Calculated properties

Calculations on a neutral Ni vacancy in RuNi2Al3 in P-3m1 (36-atom cell) with MS-PBEl yield a density of electronic states g(E) within roughly 0.4 eV on either side of the Fermi level of 0.451 states/eV per atom. Calculations on In substituting for Zr in ZrTe in P-6m2 (1 in 18) with OFR2 yield a density of electronic states g(E) within roughly 0.4 eV on either side of the Fermi level of 0.368 states/eV per atom. Calculations on W substituting for Rh in L12 TaRh3 in Pm-3m (1 in 24) with DFT (LDA) yield a density of electronic states g(E) within roughly 0.4 eV on either side of the Fermi level of 0.633 states/eV per atom. With DFT (r2SCAN), we obtain for SrNi₄O₈ in R3̄m a density of electronic states g(E) within roughly 0.4 eV on either side of the Fermi level of 0.495 states/eV per atom, a spin polarization ratio near the Fermi energy of 41.66 % and a largest local magnetic moment (spin contribution) of 1.455 Bohr magnetons. Calculations on P at the O position (next to 4 Sn) in a sheet of Sn₃CuO₄ (1-in-16 replacement) with r²SCAN+rVV10 yield a density of electronic states g(E) within roughly 0.4 eV on either side of the Fermi level of 0.323 states/eV per atom. With DFT (LDA), we obtain for a neutral P vacancy in In3AlN3P in P3m1 (32-atom cell) a density of electronic states g(E) within roughly 0.4 eV on either side of the Fermi level of 0.152 states/eV per atom. Calculations on Li substituting for Pd in Mg3PtPd2 in P4/mmm (12.5% Li) with hybrid DFT (HSE06) yield a density of electronic states g(E) within roughly 0.4 eV on either side of the Fermi level of 0.256 states/eV per atom. Calculations on La at the W position in WAl₁₂ in Im3̄ (1-in-4 replacement) with hybrid DFT (HSE06) yield a density of electronic states g(E) within roughly 0.4 eV on either side of the Fermi level of 0.341 states/eV per atom. Calculations on Cd at the Al position in Nb₅Al in C2/m (1-in-4 replacement) with mBEEF yield a density of electronic states g(E) within roughly 0.4 eV on either side of the Fermi level of 0.913 states/eV per atom. Calculations on a neutral missing Ni atom (site 1 of 4) in NbPt₃Ni₈ in P3m1 (supercell of 36 atoms) with DFT (PBEsol) yield a density of electronic states g(E) within roughly 0.4 eV on either side of the Fermi level of 1.361 states/eV per atom, a spin polarization ratio near the Fermi energy of -26.04 %, a total spin moment per cell of 8.524 Bohr magnetons and a largest local magnetic moment (spin contribution) of 0.579 Bohr magnetons. With WC, we obtain for F at the N position (next to 3 Hf, 2 Ti and 1 Zr) in ordered Hf₁.₂₅Zr₀.₂₅Ti₀.₅N in P1 (1-in-12 replacement) a density of electronic states g(E) within roughly 0.4 eV on either side of the Fermi level of 0.496 states/eV per atom. With HSE12s, we obtain for Si substituting for Sn in Rh2In2Sn in P4/mbm (1 in 6) a density of electronic states g(E) within roughly 0.4 eV on either side of the Fermi level of 0.336 states/eV per atom.